Calculated properties

Crystal; Case; Method; Bader charge of Zr (ground state) [e]; Bader charge of Zr (with the core hole, counting its charge) [e]
hydroxylated (1̄11) face of monoclinic-phase ZrO₂ bearing 4.5 bridging OH groups per square nanometer; "surface Zr atom (bonded to 6 O, and to N of the adsorbate; 1.6 Å below the adsorbate-free surface's top heavy atom) beside intact adsorbed imidazole, 0.75 nm⁻² coverage"; r2SCAN on r2SCAN+rVV10 geometries; 2.65; 2.72